Simulation summary

We ran HSE06 (partly with r2SCAN force constants) + T-matrix and Boltzmann transport on gold at the silicon position (Au$_{\mathrm{Si}}$) in 4H-silicon carbide (4H crystal, h site of the Si sublattice, uncharged defects, spin 2S = 3, n$_{def}$ = 1×10²⁰ cm⁻³, mean over all directions) (remark: the same calculation in r2SCAN missed its lab check; leaves out scattering by the defect's spin or reorientation; from a small supercell, whose images affect the defect strongly) and found that its κ$_{ph}$ at T = 200 K is 181 W/m-K, its κ$_{ph}$ at T = 400 K is 118 W/m-K and its κ$_{ph}$ at T = 600 K is 88.6 W/m-K.
We ran HSE06 (partly with r2SCAN force constants) + T-matrix and Boltzmann transport on an interstitial aluminum atom (Al$_{\mathrm{i}}$) in beta-silicon nitride (defect charge +3, conc. 1E20 cm-3, w/o free-carrier scattering, directional avg.) (remark: the same calculation in r2SCAN missed its lab check on dopants that give free carriers; the defect's scattering is probably a little low; this method makes the pure crystal's conductivity far too high) and found that its κ$_{ph}$ at T = 200 K is 168 W/m-K, its κ$_{ph}$ at T = 400 K is 87.0 W/m-K and its κ$_{ph}$ at T = 600 K is 59.3 W/m-K.
We ran PBEsol (partly with r2SCAN force constants) + T-matrix and Boltzmann transport on magnesium at the hafnium position (Mg$_{\mathrm{Hf}}$) in baddeleyite-type hafnium oxide (defect charge -2, conc. 1E20 cm-3, w/o free-carrier scattering, directional avg.) (remark: the same calculation in r2SCAN missed its lab check on dopants that give free carriers; the defect's scattering is probably a little low; the host's anharmonic force constants fit less well than usual) and found that its κ$_{ph}$ at T = 200 K is 16.2 W/m-K, its κ$_{ph}$ at T = 400 K is 8.35 W/m-K and its κ$_{ph}$ at T = 600 K is 5.82 W/m-K.
When a substitutional oxygen dopant (O$_{\mathrm{Si}}$) in silicon (Si) (charge state 0, off-center O resembling a vacancy-interstitial pair, defect density 1e20 cm⁻³) is calculated with PBEsol (partly with r2SCAN force constants) + T-matrix and Boltzmann transport (remark: the same calculation in r2SCAN missed its lab check; from a small supercell, whose images affect the defect strongly), the κ$_{ph}$ at T = 200 K is 54.5 W/m-K, the κ$_{ph}$ at T = 400 K is 33.6 W/m-K and the κ$_{ph}$ at T = 600 K is 25.2 W/m-K.